Computed values

WFeP2 (space group P-6m2) by r2SCAN meta-GGA → ΔE relative to the P63/mmc configuration 63.27 meV per atom
C4H12Cl2CuN20 (space group P4nc) by HSE06+D3(BJ) → magnetization M 0.03 μ_B/atom
Au2YMg (space group P63/mmc) by PBEsol+SOC → DOS near E_F (about ±0.2 eV) 0.620 states/eV per atom
AlNi4U (space group F-43m) by HSE06 hybrid DFT → cell volume per atom 13.1 Å^3/atom